Task: estimate the r2SCAN-D4/SMD//B3LYP-D4 result for the aqueous cleavage of the Si-O bond of Si(OSiH3)2(OH)-OSiH3 (a cluster model of SiO2) by water (3 further explicit waters, in pure water, associative path) (remark: this method missed its lab check; in ωB97M-V/SMD it lies below a neighboring minimum, so is no barrier from that side).
Answer: Gibbs free energy of the second transition state (H transfer) relative to the separated reactants at 25 °C 65.0 kJ mol⁻¹ and free energy of the H-transfer transition state TS3 relative to the isolated reactants at 25 °C 62.1 kJ mol⁻¹

Q: What does PBE0-D3(BJ)/SMD//B3LYP-D4 give for the hydrolysis of the B–F bond in [B(OH)F2–F]⁻ by H2O in aqueous solution (3 further explicit waters, in pure water, dissociative path) (remark: this method missed its lab check; no saddle was found, so a constrained structure stands in for it; in ωB97M-V/SMD it lies below a neighboring minimum, so is no barrier from that side)?
A: The ΔG_TS2 (B-O bond forming + H transfer, T = 25 °C, relative to the free reactants) is 78.3 kJ mol⁻¹.

Task: estimate the DLPNO-CCSD(T)/CBS//B3LYP-D4 plus ωB97M-V/SMD solvation result for the aqueous GeH3-H + OH⁻ reaction (Ge-H bond broken) (with 3 extra explicit water molecules and 1 M etchant, via an associative route) (remark: this method missed its lab check; no saddle was found, so a constrained structure stands in for it).
Answer: ΔG‡(TS2) with respect to the separated reactants for Ge–H bond scission at 25 °C 128.8 kJ mol⁻¹

Task: estimate the LC-ωPBE-D3(BJ)/SMD//B3LYP-D4 result for B–O bond cleavage in B(OH)2-OB(OH)2 (a cluster model of B2O3) by H3PO4 in aqueous solution (with 3 extra explicit water molecules and 1 M etchant, via an associative route) (remark: this method missed its lab check; in ωB97M-V/SMD it lies below a neighboring minimum, so is no barrier from that side).
Answer: Gibbs free energy of the second transition state (H transfer) relative to the separated reactants at 25 °C 39.6 kJ mol⁻¹

Q: What does ωB97M-V/SMD//B3LYP-D4 give for neutral aqueous hydrolysis of Si(OSiH3)2(OCH3)–OSiH3 (a cluster mimicking SiO2) at the Si–O bond (neat H₂O, associative path, 3 added explicit H₂O) (remark: this method missed its lab check; in ωB97M-V/SMD it lies below a neighboring minimum, so is no barrier from that side)?
A: The Gibbs free energy of the second transition state (H transfer) relative to the separated reactants at 25 °C is 82.0 kJ mol⁻¹, the free energy of the H-transfer transition state TS3 relative to the isolated reactants at 25 °C is 78.0 kJ mol⁻¹ and the ΔG_TS4 relative to the sum of the isolated reactants (Si-O scission, T = 25 °C) is 71.6 kJ mol⁻¹.

Task: estimate the ωB97M-V/SMD//B3LYP-D4 result for the aqueous cleavage of the Si-O bond of Si(OH)2F-OSiH3 (a cluster model of SiO2) by water (helped by H2PO4⁻) (3 further explicit waters, etchant at 1 mol/L, associative path) (remark: this method missed its lab check; in ωB97M-V/SMD it lies below a neighboring minimum, so is no barrier from that side).
Answer: Gibbs free energy of the second transition state (H transfer) relative to the separated reactants at 25 °C 31.0 kJ mol⁻¹

Task: estimate the r2SCAN-D4/SMD//B3LYP-D4 result for aqueous-phase Si–N bond rupture by H3PO4 at a corner SiF-NH linkage (silicon nitride modelled as a Si4(NH)6 cage with H on its other corners) (with 3 extra explicit water molecules and 1 M etchant, via an associative route) (remark: this method missed its lab check; in ωB97M-V/SMD it lies below a neighboring minimum, so is no barrier from that side).
Answer: ΔG‡(TS2) with respect to the separated reactants for Si–N bond scission at 25 °C -31.7 kJ mol⁻¹

Task: estimate the PBE0-D3(BJ)/SMD//B3LYP-D4 result for the aqueous-phase reaction of SiF3-OH with water that breaks the Si–O bond (neat H₂O, associative path, 3 added explicit H₂O) (remark: this method missed its lab check; in ωB97M-V/SMD it lies below a neighboring minimum, so is no barrier from that side).
Answer: Gibbs free energy of the second transition state (H transfer) relative to the separated reactants at 25 °C 1.6 kJ mol⁻¹

Q: What does ωB97M-V/SMD//B3LYP-D4 give for the aqueous cleavage of the Si-O bond of Si(OH)3-OH by HF with H3PO4 (3 extra explicit H2O, [preassociated etchant] = 1 M, associative mechanism) (remark: this method missed its lab check; in ωB97M-V/SMD it lies below a neighboring minimum, so is no barrier from that side)?
A: The Gibbs free energy of the second transition state (H transfer) relative to the separated reactants at 25 °C is 28.4 kJ mol⁻¹.

Q: What does ωB97M-V/C-PCM//B3LYP-D4 give for the cleavage by aqueous H3PO4 of the Si–N bond of Si(NH2)2-NH in cyclic Si(NH2)2NH(SiH2NH), a cluster model for silicon nitride (with 3 extra explicit water molecules and 1 M etchant, via an associative route) (remark: this method missed its lab check; in ωB97M-V/SMD it lies below a neighboring minimum, so is no barrier from that side)?
A: The ΔG(separated reactants → TS2) at 25 °C with 2 H transfers in TS2 is -31.4 kJ mol⁻¹.

Task: estimate the ωB97M-V/C-PCM//B3LYP-D4 result for HF2⁻-mediated Si–Ge bond scission in the SiGe model cluster SiH(GeH3)(SiH3)-GeH3 in water (with 3 extra explicit water molecules and 1 M etchant, via an associative route) (remark: this method missed its lab check; no saddle was found, so a constrained structure stands in for it).
Answer: ΔG‡(TS2) with respect to the separated reactants for Si–Ge bond scission at 25 °C 92.3 kJ mol⁻¹

Task: estimate the ωB97M-V/C-PCM//B3LYP-D4 result for the aqueous cleavage of the Si-O bond of SiF3-OB(OH)3⁻ (a cluster model of borosilicate glass) by water (neat H₂O, associative path, 3 added explicit H₂O) (remark: this method missed its lab check; in ωB97M-V/SMD it lies below a neighboring minimum, so is no barrier from that side).
Answer: Gibbs free energy of the second transition state (H transfer) relative to the separated reactants at 25 °C 12.2 kJ mol⁻¹

Q: What does DLPNO-CCSD(T)/CBS//B3LYP-D4 plus ωB97M-V/SMD solvation give for the Si–Cl bond-breaking reaction of SiCl(OH)2-Cl with water in the aqueous phase (neat H₂O, associative path, 3 added explicit H₂O) (remark: this method missed its lab check; a structure keeps a stray imaginary mode)?
A: The G_rel of transition state 2 (H transfer and Si–Cl bond rupture, 25 °C, zero at the isolated reactants) is 29.4 kJ mol⁻¹.

Task: estimate the PBE0-D3(BJ)/SMD//B3LYP-D4 result for Si-N bond breaking by H2O (NH3-assisted, aqueous, Si3N4 cluster model Si(OH)3-NHSiH3) (with 3 extra explicit water molecules and 1 M etchant, via an associative route) (remark: this method missed its lab check; in ωB97M-V/SMD it lies below a neighboring minimum, so is no barrier from that side).
Answer: Gibbs free energy of the second transition state (H transfer) relative to the separated reactants at 25 °C 49.6 kJ mol⁻¹ and ΔG_TS4 relative to the sum of the isolated reactants (Si-N scission, T = 25 °C) 33.4 kJ mol⁻¹

Q: What does PBE0-D3(BJ)/SMD//B3LYP-D4 give for OH⁻-mediated Si–N bond breaking in the SiF3-NH2 cluster model of silicon nitride in water (with 3 extra explicit water molecules and 1 M etchant, via an associative route) (remark: this method missed its lab check; in ωB97M-V/SMD it lies below a neighboring minimum, so is no barrier from that side)?
A: The ΔG(separated reactants → TS2) at 25 °C with 2 H transfers in TS2 is 8.2 kJ mol⁻¹ and the G_rel of the 4th TS (H transfer, 25 °C, zero at separated reactants) is -47.7 kJ mol⁻¹.

Task: estimate the r2SCAN-D4/SMD//B3LYP-D4 result for the acid hydrolysis of the Si–C bond in Si(OH)3-CH2CH2SiH3 (a cluster model of SiC or SiCO) by H3O⁺ in aqueous solution (dissociative mechanism, 3 additional explicit waters, etchant concentration 1 mol/L) (remark: this method missed its lab check; no saddle was found, so a constrained structure stands in for it; probably too high, as the hydronium must stay beside the bond).
Answer: ΔG_TS2 (Si-O bond forming + H transfer, T = 25 °C, relative to the free reactants) 104.8 kJ mol⁻¹

Task: estimate the r2SCAN-D4/SMD//B3LYP-D4 result for attack by H2O2, with retention of its O–O bond, that ruptures the V–O bond of a VO(OH)2-OVO(OH)2 cluster representing V2O5 in aqueous medium (3 extra explicit H2O, [etchant] = 1 M, incoming ligand coordinates to the metal first) (remark: this method missed its lab check; in ωB97M-V/SMD it lies below a neighboring minimum, so is no barrier from that side; includes the metal's uptake of water; the metal may hold too few waters; forms with a further bridge, which can be much lower, were left out).
Answer: Gibbs free energy of the second transition state (H transfer) relative to the separated reactants at 25 °C 19.0 kJ mol⁻¹

Task: estimate the r2SCAN-D4/SMD//B3LYP-D4 result for the aqueous cleavage of the Ge-O bond of GeCl(OH)2-OGeH3 (a cluster model of GeO2) by HF with H3O⁺ (3 further explicit waters, etchant at 1 mol/L, its parts already together, associative path) (remark: this method missed its lab check; in ωB97M-V/SMD it lies below a neighboring minimum, so is no barrier from that side).
Answer: Gibbs free energy of the second transition state (H transfer) relative to the separated reactants at 25 °C 10.3 kJ mol⁻¹

Q: What does ωB97M-V/SMD//B3LYP-D4 give for neutral aqueous hydrolysis of GeH2(OH)–SGeH3 (a cluster mimicking GeS2) at the Ge–S bond (neat H₂O, associative path, 3 added explicit H₂O) (remark: this method missed its lab check; no saddle was found, so a constrained structure stands in for it)?
A: The ΔG‡(TS2) with respect to the separated reactants for Ge–S bond scission at 25 °C is 95.1 kJ mol⁻¹.

Q: What does ωB97M-V/SMD//B3LYP-D4 give for Si(OSiH3)2(OH)-OSiH3 + NH2OH(aq) (Si–O cleavage, attack via the etchant's O, SiO2 cluster model) (with 3 extra explicit water molecules and 1 M etchant, via an associative route) (remark: this method missed its lab check; in ωB97M-V/SMD it lies below a neighboring minimum, so is no barrier from that side)?
A: The Gibbs free energy of the second transition state (H transfer) relative to the separated reactants at 25 °C is 87.1 kJ mol⁻¹ and the Gibbs free energy of TS3 (Si-O bond cleavage) relative to the separated reactants at 25 °C is 82.5 kJ mol⁻¹.

Task: estimate the r2SCAN-D4/SMD//B3LYP-D4 result for the aqueous cleavage of the Ge-H bond of Ge(GeH3)F2-H (a cluster model of germanium) by HF2⁻ (3 further explicit waters, etchant at 1 mol/L, associative path) (remark: this method missed its lab check; in ωB97M-V/SMD it lies below a neighboring minimum, so is no barrier from that side).
Answer: free energy of the second transition state (Ge-F bond formation with 2 hydrogen transfers) with respect to the isolated reactants at 25 °C 42.7 kJ mol⁻¹

Q: What does ωB97M-V/C-PCM//B3LYP-D4 give for the aqueous cleavage of the Hf-O bond of Hf(OH)3-OHf(OH)3 (a cluster model of HfO2) by acetic acid (3 further explicit waters, etchant at 1 mol/L, a path on which the metal first binds the new group) (remark: this method missed its lab check; in ωB97M-V/SMD it lies below a neighboring minimum, so is no barrier from that side; includes the metal's uptake of water; the metal may hold too few waters; forms with a further bridge, which can be much lower, were left out)?
A: The Gibbs free energy of the second transition state (H transfer) relative to the separated reactants at 25 °C is -142.5 kJ mol⁻¹.

Q: What does DLPNO-CCSD(T)/CBS//B3LYP-D4 plus ωB97M-V/SMD solvation give for the aqueous cleavage of the B-N bond of B(OH)2-NHBH2 (a cluster model of boron nitride) by HF with H3O⁺ (3 extra explicit H2O, [preassociated etchant] = 1 M, associative mechanism) (remark: this method missed its lab check; in ωB97M-V/SMD it lies below a neighboring minimum, so is no barrier from that side)?
A: The Gibbs free energy of the second transition state (H transfer) relative to the separated reactants at 25 °C is 35.2 kJ mol⁻¹.

Task: estimate the r2SCAN-D4/SMD//B3LYP-D4 result for HF-mediated Si–Ge bond hydrolysis in Si(GeH3)(OH)2–GeH3 (SiGe cluster model) in water (explicit solvation by 3 extra waters, 1 molar etchant, direct channel, not via an adduct) (remark: this method missed its lab check; in ωB97M-V/SMD it lies below a neighboring minimum, so is no barrier from that side).
Answer: ΔG(separated reactants → TS2) at 25 °C with 2 H transfers in TS2 47.5 kJ mol⁻¹

Q: What does ωB97M-V/SMD//B3LYP-D4 give for the cleavage of the Si–N bond of the silicon nitride cluster model Si(NH2)3-NHSi(NH2)3 by HF in aqueous solution (with 3 extra explicit water molecules and 1 M etchant, via an associative route) (remark: this method missed its lab check; in ωB97M-V/SMD it lies below a neighboring minimum, so is no barrier from that side)?
A: The Gibbs free energy of the second transition state (H transfer) relative to the separated reactants at 25 °C is -8.8 kJ mol⁻¹.

Task: estimate the PBE0-D3(BJ)/SMD//B3LYP-D4 result for aqueous-phase Si–Ge bond scission in the SiGe cluster model SiH2(GeH3)-GeH3 by HO2⁻ without O–O cleavage in the anion (with 3 extra explicit water molecules and 1 M etchant, via an associative route) (remark: this method missed its lab check; no saddle was found, so a constrained structure stands in for it).
Answer: ΔG‡(TS2) with respect to the separated reactants for Si–Ge bond scission at 25 °C 48.2 kJ mol⁻¹

Task: estimate the r2SCAN-D4/SMD//B3LYP-D4 result for H3O⁺-mediated Si–N hydrolysis in the SiN_x cluster model Si(NHSiH3)2(NH2)-NHSiH3 in aqueous acid (with 3 extra explicit water molecules and 1 M etchant, via an associative route) (remark: this method missed its lab check; in ωB97M-V/SMD it lies below a neighboring minimum, so is no barrier from that side).
Answer: Gibbs free energy of the second transition state (H transfer) relative to the separated reactants at 25 °C 1.3 kJ mol⁻¹

Task: estimate the DLPNO-CCSD(T)/CBS//B3LYP-D4 plus ωB97M-V/SMD solvation result for aqueous-phase Si–O bond scission by HF + H3O⁺ in the SiO2 model cluster Si(OSiH3)3-OH (3 extra explicit H2O, [preassociated etchant] = 1 M, associative mechanism) (remark: this method missed its lab check; in ωB97M-V/SMD it lies below a neighboring minimum, so is no barrier from that side).
Answer: Gibbs free energy of the second transition state (H transfer) relative to the separated reactants at 25 °C 49.6 kJ mol⁻¹

Q: What does DLPNO-CCSD(T)/CBS//B3LYP-D4 plus ωB97M-V/SMD solvation give for OH⁻-mediated Ga–As bond scission in the GaAs model cluster Ga(OH)2(H2O)-AsH2 in water (no further explicit waters, etchant at 1 mol/L, hydrolysis) (remark: this method missed its lab check; in ωB97M-V/SMD it lies below a neighboring minimum, so is no barrier from that side; includes the metal's uptake of water; the metal may hold too few waters; with so few waters the separated reactants lie too high, so the etchant seems too reactive)?
A: The Gibbs free energy of the second transition state (H transfer) relative to the separated reactants at 25 °C is -18.5 kJ mol⁻¹.

Q: What does ωB97M-V/SMD//B3LYP-D4 give for the breaking of the Hf-O bond by H3PO4(aq) in hafnium silicate modeled as the cluster HfF3-OSi(OH)3 (3 extra explicit H2O, [etchant] = 1 M, incoming ligand coordinates to the metal first) (remark: this method missed its lab check; in ωB97M-V/SMD it lies below a neighboring minimum, so is no barrier from that side; includes the metal's uptake of water; the metal may hold too few waters; forms with a further bridge, which can be much lower, were left out)?
A: The Gibbs free energy of the second transition state (H transfer) relative to the separated reactants at 25 °C is -54.1 kJ mol⁻¹.